YTi2Ge2 (I4/mmm)
functional: r²SCAN
400–700 nm absorption cross section per volume of a sphere in water in the small-particle limit: 15 μm²/μm³
700–1350 nm absorption cross section per volume of a sphere in water in the small-particle limit: 5.3 μm²/μm³

Nb4InSiC2 (P-6m2)
functional: r²SCAN
mean Bader atomic volume of niobium: 13.6 Å³
mean Bader atomic volume of indium: 23.2 Å³
mean Bader atomic volume of silicon: 18.4 Å³
mean Bader atomic volume of carbon: 11.5 Å³

Y4CuGe8 (Pmm2)
functional: r²SCAN
electron occupation of the 4p subshell per germanium atom: 2.8
occupied Ge 4p band center relative to the Fermi level: -2.86 eV

FeRh4Ir (Pmmm)
functional: r²SCAN
remark: metallic, and in good metals electrons carry most of the heat
bulk-to-shear modulus ratio: 2.14
longitudinal speed of sound: 5.68 km s⁻¹
sound velocity vT (shear mode): 3.05 km s⁻¹
mean sound velocity vm: 3.41 km s⁻¹
θ_Debye: 424 K
minimum lattice contribution to the thermal conductivity: 1.1 W/m·K

SmMoO4F (P2_1/c)
functional: r²SCAN
remark: 4f levels left out
slope of Eg versus pressure: 5.5 meV/GPa
calculated volume deformation potential of the band gap aV: -0.47 eV
calculated logarithmic volume derivative of the minimum direct bandgap: -0.58 eV
bulk modulus −V(∂P/∂V): 84.9 GPa

NdDy3S6 (P21/m)
functional: HSE
remark: 4f levels left out
calculated band gap Eg: 1.81 eV

Mg2NbNi3Sb3 (Cc)
functional: r2SCAN shifted to the HSE06 gap
refractive index at 589 nm in a direction 22° from the a axis: 4.12
b-axis refractive index at 589 nm: 4.40
589 nm refractive index for polarization 41° off the c-axis: 4.67

LiLaGe2 (Pnma)
functional: r²SCAN
remark: metallic, and in good metals electrons carry most of the heat
electronic thermal conductivity from the Wiedemann–Franz law at 300 K: 8.8 W/m·K
bulk-to-shear modulus ratio: 1.32
longitudinal speed of sound: 4.58 km s⁻¹
sound velocity vT (shear mode): 2.81 km s⁻¹
mean sound velocity vm: 3.10 km s⁻¹
θ_Debye: 331 K
minimum lattice contribution to the thermal conductivity: 0.73 W/m·K

Ba2CuZnSn2 (P-6m2)
functional: r²SCAN
remark: metallic, and in good metals electrons carry most of the heat
electronic thermal conductivity from the Wiedemann–Franz law at 300 K: 23 W/m·K
bulk-to-shear modulus ratio: 1.70
longitudinal speed of sound: 3.59 km s⁻¹
sound velocity vT (shear mode): 2.06 km s⁻¹
mean sound velocity vm: 2.29 km s⁻¹
θ_Debye: 217 K
minimum lattice contribution to the thermal conductivity: 0.43 W/m·K

MnTiVSe4 (Cm)
functional: r²SCAN
formation energy from the elements: -1.14 eV atom⁻¹

La2SnSe (I41/amd)
functional: r2SCAN+rVV10
electron occupation of the 5d subshell per lanthanum atom: 2.0
occupied La 5d band center relative to the Fermi level: -2.14 eV
electron occupation of the 4f subshell per lanthanum atom: 0.1
occupied La 4f band center relative to the Fermi level: -1.49 eV
electron occupation of the 5s subshell per tin atom: 1.3
occupied Sn 5s band center relative to the Fermi level: -6.54 eV

Mg5TiPt6 (Immm)
functional: r²SCAN
calculated band-gap energy (incl. SOC): 0.00 eV

EuBeH4 (Pnma)
functional: r²SCAN
spin splitting between the valence band edges: 3.28 eV
E_CBM(opposite spin) − E_CBM: 0.28 eV

CaCuScTeS2 (Cmcm)
functional: r²SCAN
tellurium 5p band centre (filled states only, valence band top at zero): -3.21 eV
electron occupation of the 3p subshell per sulfur atom: 5.0
sulfur 3p band centre (filled states only, valence band top at zero): -3.97 eV

Au4InBi (F-43m)
functional: r²SCAN
reflection dip wavelength λ_dip: 630 nm
dip reflectance: 44 %

BaPdThTe3 (Cmcm)
functional: r2SCAN+rVV10
mean Bader atomic volume of barium: 27.9 Å³
mean Bader atomic volume of palladium: 23.1 Å³
mean Bader atomic volume of thorium: 23.2 Å³
mean Bader atomic volume of tellurium: 38.8 Å³

RbZnScCl6 (P-31c)
functional: r2SCAN with spin–orbit coupling
valence-band spin splitting Δv: 0.00 meV
spin-splitting coefficient αVB: 0.00 eV Å
conduction-electron spin splitting: 0.00 meV
conduction band spin splitting parameter αc: 0.00 eV Å

YMnGa4 (Cmcm)
functional: r²SCAN
N(EF): 0.42 per eV per atom

double perovskite Sr2YbRuO6
functional: r²SCAN
mean Bader effective charge QB of Sr: 1.62 e
mean Bader effective charge QB of Yb: 2.11 e
mean Bader effective charge QB of Ru: 2.15 e
mean Bader effective charge QB of O: -1.25 e

inverse perovskite Ba3PbO (Pm-3m)
functional: r2SCAN+rVV10
real relative permittivity (n² − k²) at 633 nm: 7.4
imaginary part of the relative permittivity at 633 nm: 13

SrCaSb2As2 (Pm)
functional: r2SCAN+rVV10
formation energy from the elements: -0.84 eV atom⁻¹

Cu4Au4Al3 (I4/mmm)
functional: r²SCAN
remark: metallic, and in good metals electrons carry most of the heat
bulk-to-shear modulus ratio: 4.23
longitudinal speed of sound: 4.09 km s⁻¹
sound velocity vT (shear mode): 1.74 km s⁻¹
mean sound velocity vm: 1.96 km s⁻¹
θ_Debye: 240 K
minimum lattice contribution to the thermal conductivity: 0.71 W/m·K

Ti2Cu3Al (P6_3/mmc)
functional: r²SCAN
calculated band gap Eg: 0.00 eV

BaCu2Al5 (Immm)
functional: r²SCAN
elastic constant C44: 53.3 GPa
elastic constant C55: 59.2 GPa
elastic constant C66: 74.8 GPa